According to RPBE//rev-vdW-DF2, the decomposition of Al(CH3)2Cl* to Al(CH3)2* + Cl* over Al/Co-terminated CoAl(110) in the presence of coadsorbed CH2CHCH2 (3.3 nm⁻²) (surface cell area 0.91 nm²) (remark: the barrier may be too high, as the path starts above the reactants' lowest state; the layer rearranges into a higher form than its reference, and a lower one may exist; no saddle, and the path may rise further) has a barrier along the proposed path, relative to the gas-phase reactant of 0.76 eV. According to RPBE//rev-vdW-DF2, the reaction SiH3Cl* → SiH3* + Cl* on Si-terminated CoSi2(111) precovered with 3.4 (EtCp) per nm² (1.49 nm² cell) (remark: the layer has a lower arrangement that the search missed; no saddle, and the path may rise further) has a barrier along the proposed path, relative to the gas-phase reactant of 2.96 eV. At the RPBE//rev-vdW-DF2 level, the loss of one O atom from adsorbed O3 to the Rh(111) surface, leaving O2* and O*, at a chlorine precoverage of 4.0 atoms per nm² (surface cell area 1.01 nm²) (remark: a stray imaginary mode, so a lower structure may lie near; any barrier to entering the layer is left out; no saddle was found on the path) shows a barrier along the proposed path, relative to the gas-phase reactant of -1.31 eV. At the r2SCAN+rVV10//rev-vdW-DF2 level, Al(CH3)2Cl* → Al(CH3)Cl* + CH3* on Ta-precovered, Al-terminated Al3Ta(110) (17.9 Ta/nm²) (surface cell area 1.4 nm²) (remark: the same calculation in rev-vdW-DF2 missed its lab check on clean surfaces' barriers; no saddle, as the path falls straight to the products; further bonds break past the saddle) shows a barrier along the proposed path, relative to the gas-phase reactant of -4.16 eV.